DFT results

At the rev-vdW-DF2 level, the reaction AlH2(N(CH3)2)* → AlH2* + N(CH3)2* on Al/Rh-terminated RhAl(110) shows an Al-N bond length in the transition state (breaking bond) of 2.72 Å, an absolute value of the transition-state imaginary frequency, frozen slab of 129 cm⁻¹, a Bader charge on the adsorbate in the transition state (net) of 0.21 e and an E_ZPE(TS) − E_ZPE(IS) of -0.01 eV.
According to rev-vdW-DF2, the reaction Al(Me-amd)* → Al* + Me-amd* on Al-terminated RuAl(100) (Me-amd: N,N'-dimethylacetamidinate) has an Al-N bond length in the transition state (breaking bond) of 2.52 Å, an absolute value of the transition-state imaginary frequency, frozen slab of 64 cm⁻¹, a Bader charge on the adsorbate in the transition state (net) of -0.99 e and an E_ZPE(TS) − E_ZPE(IS) of 0.03 eV.
According to rev-vdW-DF2, Al–N(CH3)2 bond scission in Al(N(CH3)2)(Me-amd)* yielding Al(Me-amd)* + N(CH3)2* on NiAl(110) with Al/Ni termination (Me-amd: N,N'-dimethylacetamidinate) has an Al-N bond length in the transition state (breaking bond) of 4.08 Å, an absolute value of the transition-state imaginary frequency, frozen slab of 19 cm⁻¹, a Bader charge on the adsorbate in the transition state (net) of 0.28 e and an E_ZPE(TS) − E_ZPE(IS) of -0.06 eV.
At the rev-vdW-DF2 level, Al(Me-amd)(CH3)2* → Al(CH3)2* + Me-amd* on Al/Co-terminated CoAl(110) (Me-amd: N,N'-dimethylacetamidinate) (remark: the barrier may be far too high, as the path may not begin at the reactant's lowest pose) shows an Al-N bond length in the transition state (breaking bond) of 2.54 Å, an absolute value of the transition-state imaginary frequency, frozen slab of 43 cm⁻¹, a Bader charge on the adsorbate in the transition state (net) of -0.23 e and an E_ZPE(TS) − E_ZPE(IS) of 0.04 eV.